Calculated properties

GW (G₀W₀@HSE06) predicts that the potassium indium chloride KInCl3 (R3) (biaxial ε∥ = +1%, (0001) plane) has a computed band gap of 4.56 eV. rSCAN gives intermetallic AgPtNiZn (I-4m2) (in the unit cell of MgPtNiZn) a computed band gap of 0.00 eV.